Crystal  Symmetry  Method  Remark  Compression modulus [GPa]
Mg4LaIr2  P42/mnm, no. 136  PET-OMat-S (machine-learned potential)  -  74
Pd2PtAl  P4/mmm, no. 123  EAM (force field)  -  202
HgZn4Te5  I-4m2  Stillinger-Weber (force field)  -  49
RhNi3Se8  P-3m1, no. 164  r2SCAN+rVV10  -  59
ScZrInGa  P4mm, no. 99  PET-MAD-S 1.6 (machine-learned potential)  -  80
Cs2AgPbCl6  Fm-3m, no. 225  SevenNet-0 (machine-learned potential)  -  21
Sc6Ag5Sn  Immm, no. 71  GGA-PBEsol  -  90
Ti3Rh2Pd  P4/mmm  MACE-MPA-0 (machine-learned potential)  -  170
V3Mn2Co  P4/mmm, no. 123  SevenNet-0 (machine-learned potential)  -  206
In3AlGa2Sb6  P31m, no. 157  r²SCAN  -  47
WPt4  I4/m, no. 87  GGA-PBEsol  -  308
InAlPSb  P3m1  PET-OMat-S (machine-learned potential)  -  48
BaCo2F6  P-31m, no. 162  GGA-PBEsol  -  67
Sc2SbSe  P-6m2, no. 187  GGA-PBEsol  -  77
Al5GaP2As4  C2, no. 5  SevenNet-l3i5 (machine-learned potential)  -  80
TiV2  P63/mmc, no. 194  GGA-PBEsol  -  161
KLiPdCl6  P312, no. 149  PET-OMat-S (machine-learned potential)  -  14
K2AgSb  Cmcm, no. 63  SOGGA  -  20
LaRhGa4SiGe  P4mm, no. 99  PET-OMat-S (machine-learned potential)  -  81
Ba2CaScTi2O9  P-3m1, no. 164  SevenNet-0 (machine-learned potential)  -  143
TiZnBi  I4/mmm  GGA-PBEsol  -  75
Hf3CuGa3  C2/m  SevenNet-l3i5 (machine-learned potential)  -  124
Ta2CrS5Se  Cm, no. 8  rVV10  -  48
CaPdZn2Ge  Imm2, no. 44  PET-OMAD-S (machine-learned potential)  -  79
Mn2Co3CuNi2  Fmmm, no. 69  PET-OMat-S (machine-learned potential)  -  143
Co12Cu3Pd  P-6m2, no. 187  EAM (force field)  -  167
RbLaTl2Br6  R3, no. 146  rVV10  doubtful: it relaxed to a cell whose proportions differ from the given one's by over 8%  12
Ag2Al2SO3  C2, no. 5  MACE-MPA-0 (machine-learned potential)  -  74
Y2ZnSi  C2/m, no. 12  r²SCAN  -  73
Cs4CuAg3O4  Fmm2, no. 42  GGA-PBEsol  -  25
SrAl2S4  I422, no. 97  GGA-PBEsol  -  40
ordered Ba2Si0.5Ge0.5  R-3m, no. 166  SevenNet-l3i5 (machine-learned potential)  -  22